DFT results

[r²SCAN on HSE06 geometries] beta-silicon nitride (space group P63/m, No. 176), defect pair of a hafnium atom occupying a silicon lattice site and a germanium atom occupying a silicon lattice site, charge -1, spin 1/2, about C1 symmetry, nucleus: N with 3 Si at 1.72 to 1.76 Å, 3.18 Å from the atom with the most spin (remark: this charge is never the stable one): quadrupole coupling eQVzz/h of ¹⁴N = -2.01 MHz, net spin on the atom (in its Voronoi cell) = 0.066 electrons
[r²SCAN on HSE06 geometries] GaN (gallium nitride), defect pair of a scandium atom occupying a gallium lattice site and a calcium atom occupying a gallium lattice site, charge +1, spin 1, about Cs symmetry, nucleus: N with 3 Ga at 1.96 to 1.99 Å and 1 Ca at 2.25 Å, with the most spin, mean of 2 alike: quadrupole coupling eQVzz/h of ¹⁴N = 2.29 MHz, net spin on the atom (in its Voronoi cell) = 0.584 electrons
[DD-PBE0 on HSE06 geometries] h-boron nitride (space group P63/mmc, No. 194), defect pair of a nitrogen-on-boron antisite defect and a magnesium atom occupying a boron lattice site, at the measured lattice, charge 0, spin 1/2, about C1 symmetry, nucleus: N with 1 N at 1.31 Å, 1 B at 1.44 Å and 1 Mg at 1.94 Å, 1.31 Å from the atom with the most spin (remark: the sign means little, as η is near 1): quadrupole coupling eQVzz/h of ¹⁴N = 5.15 MHz
[DD-PBE0 on HSE06 geometries] AlN (aluminum nitride), defect pair of a germanium atom occupying an aluminum lattice site and a gallium atom occupying an aluminum lattice site, charge 0, spin 1/2, about Cs symmetry, nucleus: N with 4 Al at 1.88 to 1.89 Å, 4.8 Å from the atom with the most spin (remark: this charge is never the stable one): quadrupole coupling eQVzz/h of ¹⁴N = -0.15 MHz, net spin on the atom (in its Voronoi cell) = 0.010 electrons